{"compound": "orthorhombic ordered SrGa₁.₅Al₂.₅", "space_group": "C222", "system": "point defect Zn_Al (site 2 of 4), 1 of 15 replaced", "method": "DFT-HSE06", "substitutional energy [eV]": -0.09}